clean Ta(110), surface Ta atom (bonded to H and 10 Ta; level with the adsorbate-free surface's top heavy atom; one of 5 alike) beside reacted Si2H6 (split into H2Si2 (on Ta) and 4 × H (on Ta)), coverage 0.81 × 10¹⁴ cm⁻² / r²SCAN+rVV10 (remark: other products may be lower) / bond length Ta-H 1.98 Å / shortest bond length Ta-Ta 2.75 Å / longest bond length Ta-Ta 3.26 Å